Calculated properties

Within PBEsol, neutral interstitial zirconium (Zr_i) in hcp Zr (36-atom cell) is found to have a max. displacement of host atoms of 0.418 Å.